At the HSE level, O-vacancy defect near the interface of an amorphous Al2O3 film on amorphous InGaZn4O7 (3.0 Å into the amorphous Al2O3 from interface 1, at a site bonded to 3 Al) (remark: one site in one model; one charge is only metastable; the defect moves or rebonds away from this site; includes a wider rearrangement of the stack; not converged with the cell's size; a lower structure may be missing; this method missed its lab check) shows a transition level above valence band of amorphous InGaZn4O7 (+2/+1) of 4.89 eV, a transition level below conduction band of amorphous InGaZn4O7 (+2/+1) of -2.42 eV, a transition level above valence band of amorphous Al2O3 (+2/+1) of 4.91 eV and a transition level below conduction band of amorphous Al2O3 (+2/+1) of 0.53 eV.
According to HISS, an O vacancy with added 2 H near the interface of amorphous HfO2 on amorphous InGaZn4O7 (0.6 Å into the amorphous InGaZn4O7 from interface 1) (remark: one site in one model; one charge is only metastable; the glass itself may hold the carrier; the same calculation in HSE06 missed its lab check) has a transition level above valence band of amorphous InGaZn4O7 (+2/0) of 3.93 eV.